compound  symmetry  case  theory  remark  result
CaF2  Fm-3m  +3.38% shear strain between [001] and [110]  PBEsol  -  energy difference ΔE with respect to the unstrained lattice 1.552 meV atom⁻¹; stress in shear 1.106 GPa
beta-Sn  I41/amd  -1.5% uniaxial strain along [110]  PET-OMat-S (machine-learned potential)  -  energy difference ΔE with respect to the unstrained lattice 0.903 meV atom⁻¹; stress along the uniaxial loading direction (positive for tension) -0.706 GPa
CaMgO2  Pmmn  +2.4% biaxial strain in the (001) plane  AM05  -  energy difference ΔE with respect to the unstrained lattice 11.23 meV atom⁻¹; average in-plane normal stress (+ tensile, − compressive) 6.117 GPa
Zr3MnO  Pm-3m  -2% uniaxial strain along [110]  PBEsol+U  doubtful  energy difference ΔE with respect to the unstrained lattice 3.394 meV atom⁻¹; stress along the uniaxial loading direction (positive for tension) -2.988 GPa